Computed values

1. a-HfO2 with a surface OH coverage of 6.7 per nm², reaction HfCl4 → HfCl3* + Cl* at a full inhibitor layer of methanethiol (bound by MeSH + OH* → CH3S* + H2O; 3.3 per nm²), 1.19 nm² surface unit cell, gas-phase pressure of 10 Pa: transition-state theory on r2SCAN+rVV10 (remark: not checked against measurements; from a constrained structure, not a true saddle; one patch of a glass that a learned potential made; the constraint may raise the top; with estimated vibrations) log₁₀ of the Arrhenius prefactor for the surface reaction starting from the adsorbed state, in s⁻¹, at 250 °C 12.2, log10 of the rate constant from the adsorbed state in s⁻¹ at 250 °C 4.1
2. bare Ru(0001), reaction Al(iBu)3 → C12H26Al* + H* (by C-H scission; Al(iBu)3 = triisobutylaluminium) at a full inhibitor layer of aniline (bound by aniline → C6H6N* + ½ H2; 1.9 per nm²), 1.57 nm² cell: rev-vdW-DF2//r2SCAN+rVV10 (remark: not checked against measurements) transition-state energy referenced to the reactants at infinite separation -0.44 eV, energy barrier with respect to the adsorbed state 1.23 eV, shift of the transition-state energy by the inhibitor, inhibited less uninhibited surface, each at its best site 1.74 eV, E(adsorbed products) − E(separated reactants) -1.30 eV
3. a-Si3N4 surface bearing 4.3 NH2 groups and 4.3 NH groups per nm², reaction [C4H10O3Si]H* + MoCl5 → [C4H10O3Si]MoCl4* + HCl at a full inhibitor layer of butyltrihydroxysilane (bound by Si(nBu)(OH)3 + NH2* → SiC4H11O3* + NH3; 3.4 per nm²), 1.16 nm² surface unit cell, gas-phase pressure of 10 Pa: transition-state theory on HSE06-D3(BJ)//r2SCAN+rVV10 (remark: not checked against measurements; from a constrained structure, not a true saddle; its edge-sharing tetrahedra may be unusually reactive; one patch of a glass that a learned potential made; the slab has a lower form; with estimated vibrations) log10 of the reverse rate constant in s⁻¹ at 400 °C 9.4, base-10 logarithm of the reactive sticking coefficient, 400 °C -8.9
4. α-cristobalite SiO2(101) slab with 4.9 Si-H terminations per nm² of surface, reaction Mo(PhEt)2 → Mo(PhEt)* + PhEt (Mo(PhEt)2 = bis(ethylbenzene)molybdenum), cell footprint 1.63 nm²: ωB97M-V//r2SCAN+rVV10 (remark: not checked against measurements) ΔE_rxn (separated reactants → separated products) 1.65 eV